crystal; symmetry; case; theory; remark; theoretical E_g^dir [eV]
rhombohedral ordered ZnS₀.₇₅Te₀.₂₅; R3m, rhombohedral; under 4 GPa pressure; HSE06; -; 1.266
orthorhombic Au₂InS₄Sc; P222₁, orthorhombic; -; CAM-B3LYP; -; 4.849
PNO2F6; C2/m; +2% biaxial strain in the (001) plane; r2SCAN+D3(BJ); doubtful; 3.930
monoclinic GaI₄In₂Li; P2/m, monoclinic; -; PBEsol; -; 0.784
rhombohedral Cd₂Pb₃Se₅; R3̄m, rhombohedral; uniaxial strain ε = +1% along [112̄0]; optPBE-vdW; -; 0.558
In7NP6; I-4m2; -; HSE06; -; 0.949
tetragonal O₈Si₂SnZr; I4̄, tetragonal; +3% biaxial strain parallel to (001), zero out-of-plane strain; PBEsol; -; 2.345
Ba2HgAs2; Cmc21; -; HSE06; -; 0.646